DFT results

diamond cubic Si in Fd-3m, vacancy of Si, charge -1, spin 1/2, about C2v symmetry, nucleus: Si with 4 Si at 2.36 to 2.38 Å, 4.05 Å from the atom with the most spin, mean of 2 alike by HSE06 (remark: not the lowest state that a search found; the ground state is unsure; rough, as it's sensitive to the k-mesh; the isotropic part lacks core polarization) => isotropic ²⁹Si hyperfine parameter A_iso -24.8 MHz, anisotropic part b of the silicon-29 hyperfine interaction (where A∥ = a + 2b) -3.97 MHz